Simulation summary

We ran PBE+D3(BJ) on PbSiP₂ (space group P3m1) and found that its cell length a is 3.720 Å, its c-axis lattice parameter is 8.462 Å, its mass density is 4.866 g/cm3, its average distance from each atom to its closest neighbor is 2.347 Å, its shortest Pb nearest-neighbour distance is 2.632 Å and its maximum distance from Pb to its first-shell neighbors is 2.632 Å.